Relaxed structures from a DFT study of CH3CHCH3 adsorbed on Ni/Si-terminated NiSi(010) (axes b < a < c)

They can include metastable forms and reference structures, such as a clean host or a free molecule. Learned potentials proposed many of the starting structures, and made any amorphous part.

A slab (C3H7Ni40Si40), relaxed in rev-vdW-DF2 with the first 32 atoms held:
90
Lattice="11.2008 0 0 -5.6004 10.3126 0 0 0 22.5" pbc="T T F"
Ni 1.742 0.04 6
Ni 7.342 0.04 6
Si -0.473 0.931 6
Si 5.128 0.931 6
Ni 1.058 2.618 6
Ni 6.659 2.618 6
Si 3.273 3.509 6
Si 8.873 3.509 6
Ni 1.742 5.196 6
Ni 7.343 5.196 6
Si -0.473 6.087 6
Si 5.128 6.087 6
Ni 1.058 7.774 6
Ni 6.659 7.774 6
Si -2.328 8.666 6
Si 3.273 8.666 6
Si 2.328 1.647 7.682
Si 7.928 1.647 7.682
Ni -1.058 2.538 7.682
Ni 4.542 2.538 7.682
Si 0.473 4.225 7.682
Si 6.073 4.225 7.682
Ni -1.742 5.117 7.682
Ni 3.858 5.117 7.682
Si -3.273 6.803 7.682
Si 2.328 6.803 7.682
Ni -1.058 7.695 7.682
Ni 4.542 7.695 7.682
Si 0.473 9.382 7.682
Si 6.073 9.382 7.682
Ni -1.742 10.273 7.682
Ni 3.858 10.273 7.682
Si 5.163 0.94 9.327
Si 3.259 3.526 9.33
Ni 1.74 5.206 9.346
Ni 7.362 5.198 9.341
Si -0.462 6.09 9.34
Si 5.149 6.101 9.339
Ni 1.058 7.785 9.349
Si -2.351 8.669 9.343
Ni 1.722 0.05 9.392
Ni 7.358 0.051 9.368
Si -0.493 0.947 9.377
Ni 1.044 2.628 9.361
Ni 6.679 2.632 9.355
Si 8.893 3.492 9.381
Ni 6.651 7.795 9.366
Si 3.275 8.683 9.36
Si 2.389 1.681 10.994
Ni 4.553 2.561 10.966
Si 0.451 4.213 11.034
Si 6.077 4.244 11.02
Ni -1.731 5.116 11.015
Ni 3.886 5.129 10.993
Si -3.264 6.786 11.028
Si 2.322 6.777 11.028
Ni -1.079 7.681 11.002
Ni 4.517 7.697 11.034
Si 0.436 9.371 11.02
Ni -1.717 10.282 10.969
Si 7.925 1.647 11.07
Ni -1.081 2.52 11.145
Si 6.026 9.396 11.079
Ni 3.876 10.291 11.094
Ni 1.796 0.11 12.483
Ni 1.151 2.671 12.538
Ni 7.27 0.071 12.564
Si 5.154 0.931 12.647
Ni 6.618 2.675 12.58
Ni 1.751 5.201 12.562
Ni 7.32 5.247 12.594
Ni 1.011 7.78 12.556
Ni 6.674 7.806 12.557
Si 3.097 8.642 12.583
Si -2.4 8.658 12.629
Si 3.283 3.502 12.677
Si 8.756 3.528 12.68
Si -0.404 6.03 12.671
Si 5.188 6.074 12.665
Si -0.357 0.947 12.803
C 10.224 0.811 14.631
H 9.119 0.882 14.592
H 4.599 8.923 14.761
H -0.758 2.965 15.045
H -5.083 9.673 15.293
C 5.022 9.799 15.283
C -0.424 1.993 15.439
H 0.68 1.993 15.442
H 4.665 9.762 16.326
H -0.758 1.926 16.488

A slab (C3H7Ni40Si40), relaxed in rev-vdW-DF2 with the first 32 atoms held:
90
Lattice="11.2008 0 0 -5.6004 10.3126 0 0 0 22.5" pbc="T T F"
Ni 1.742 0.04 6
Ni 7.342 0.04 6
Si -0.473 0.931 6
Si 5.128 0.931 6
Ni 1.058 2.618 6
Ni 6.659 2.618 6
Si 3.273 3.509 6
Si 8.873 3.509 6
Ni 1.742 5.196 6
Ni 7.343 5.196 6
Si -0.473 6.087 6
Si 5.128 6.087 6
Ni 1.058 7.774 6
Ni 6.659 7.774 6
Si -2.328 8.666 6
Si 3.273 8.666 6
Si 2.328 1.647 7.682
Si 7.928 1.647 7.682
Ni -1.058 2.538 7.682
Ni 4.542 2.538 7.682
Si 0.473 4.225 7.682
Si 6.073 4.225 7.682
Ni -1.742 5.117 7.682
Ni 3.858 5.117 7.682
Si -3.273 6.803 7.682
Si 2.328 6.803 7.682
Ni -1.058 7.695 7.682
Ni 4.542 7.695 7.682
Si 0.473 9.382 7.682
Si 6.073 9.382 7.682
Ni -1.742 10.273 7.682
Ni 3.858 10.273 7.682
Ni 7.347 0.047 9.347
Si -0.446 0.935 9.342
Si 8.838 3.518 9.329
Si -0.455 6.109 9.33
Ni 1.063 7.791 9.345
Ni 6.643 7.779 9.341
Si -2.343 8.675 9.341
Si 3.264 8.667 9.34
Ni 1.753 0.056 9.365
Si 5.132 0.95 9.358
Ni 1.08 2.632 9.387
Ni 6.645 2.632 9.364
Si 3.298 3.522 9.379
Ni 1.761 5.201 9.364
Ni 7.324 5.207 9.362
Si 5.111 6.069 9.382
Si 7.952 1.635 11.027
Ni -1.091 2.544 10.966
Si 0.41 4.257 10.991
Ni -1.751 5.147 10.966
Si -3.273 6.833 11.021
Si 2.351 6.795 11.034
Ni -1.084 7.707 11.007
Ni 4.532 7.694 11.014
Si 0.482 9.357 11.029
Si 6.064 9.365 11.022
Ni -1.716 10.276 11.024
Ni 3.877 10.262 10.998
Si 2.377 1.663 11.076
Ni 4.531 2.545 11.097
Si 6.075 4.212 11.072
Ni 3.886 5.097 11.148
Ni 0.99 2.679 12.47
Ni 1.672 5.237 12.531
Ni 7.389 0.039 12.566
Ni 1.723 0.074 12.555
Si -0.411 0.918 12.622
Si 5.289 0.886 12.604
Ni 6.722 2.642 12.583
Si 8.841 3.511 12.64
Ni 7.38 5.259 12.561
Ni 1.057 7.782 12.566
Ni 6.681 7.835 12.595
Si -0.457 6.074 12.668
Si 5.239 6.122 12.668
Si 3.211 8.602 12.688
Si -2.389 8.662 12.678
Si 3.153 3.494 12.809
H 3.663 1.981 14.648
C 3.611 3.09 14.647
H 5.801 3.317 14.56
H 1.495 3.055 15.245
C 4.932 3.638 15.171
H 4.939 4.741 15.186
H 2.305 4.613 15.527
C 2.445 3.519 15.551
H 5.115 3.287 16.201
H 2.647 3.23 16.596

A slab (C3H7Ni40Si40), relaxed in rev-vdW-DF2 with the first 32 atoms held:
90
Lattice="11.2008 0 0 -5.6004 10.3126 0 0 0 22.5" pbc="T T F"
Ni 1.742 0.04 6
Ni 7.342 0.04 6
Si -0.473 0.931 6
Si 5.128 0.931 6
Ni 1.058 2.618 6
Ni 6.659 2.618 6
Si 3.273 3.509 6
Si 8.873 3.509 6
Ni 1.742 5.196 6
Ni 7.343 5.196 6
Si -0.473 6.087 6
Si 5.128 6.087 6
Ni 1.058 7.774 6
Ni 6.659 7.774 6
Si -2.328 8.666 6
Si 3.273 8.666 6
Si 2.328 1.647 7.682
Si 7.928 1.647 7.682
Ni -1.058 2.538 7.682
Ni 4.542 2.538 7.682
Si 0.473 4.225 7.682
Si 6.073 4.225 7.682
Ni -1.742 5.117 7.682
Ni 3.858 5.117 7.682
Si -3.273 6.803 7.682
Si 2.328 6.803 7.682
Ni -1.058 7.695 7.682
Ni 4.542 7.695 7.682
Si 0.473 9.382 7.682
Si 6.073 9.382 7.682
Ni -1.742 10.273 7.682
Ni 3.858 10.273 7.682
Ni 1.746 0.05 9.348
Si 5.153 0.936 9.342
Si 3.238 3.517 9.329
Si 5.148 6.105 9.326
Ni 1.041 7.779 9.341
Ni 6.664 7.789 9.342
Si -2.338 8.669 9.339
Si 3.255 8.675 9.337
Ni 7.352 0.057 9.363
Si -0.47 0.955 9.359
Ni 1.045 2.634 9.366
Ni 6.682 2.633 9.39
Si 8.903 3.521 9.384
Ni 1.723 5.206 9.362
Ni 7.363 5.199 9.363
Si -0.491 6.068 9.383
Si 2.352 1.639 11.03
Ni 4.512 2.546 10.97
Si 6.012 4.259 10.991
Ni 3.852 5.144 10.964
Si -3.251 6.793 11.035
Si 2.331 6.831 11.017
Ni -1.069 7.696 11.01
Ni 4.519 7.703 10.993
Si 0.462 9.367 11.021
Si 6.081 9.352 11.022
Ni -1.724 10.265 11
Ni 3.884 10.274 11.021
Si 7.978 1.662 11.074
Ni -1.073 2.549 11.116
Si 0.475 4.213 11.075
Ni -1.717 5.095 11.151
Ni 7.329 0.069 12.549
Ni 6.604 2.687 12.472
Ni 7.265 5.238 12.535
Ni 1.784 0.038 12.559
Si -0.309 0.887 12.587
Si 5.198 0.925 12.617
Ni 1.121 2.644 12.589
Si 3.242 3.513 12.647
Ni 1.784 5.261 12.56
Ni 1.085 7.836 12.59
Ni 6.652 7.781 12.564
Si -0.36 6.129 12.657
Si 5.133 6.076 12.672
Si -2.394 8.603 12.683
Si 3.22 8.652 12.67
Si 8.763 3.508 12.837
H 0.161 2.983 14.695
C 9.195 3.316 14.723
H 9.411 1.145 14.913
H -0.297 4.686 14.933
H 7.723 1.699 15.005
H 8.514 4.087 15.138
C -0.588 3.652 15.171
C 8.757 1.956 15.281
H -0.486 3.515 16.262
H 8.831 1.956 16.382
